Formula  Symmetry  Functional  Density [g/cm³]  Signed distance to the hull of all other phases (positive above) [meV atom⁻¹]  Atomization energy per atom [eV/atom]
LiBeI3  C2/m  r²SCAN+rVV10  4.07  29  2.88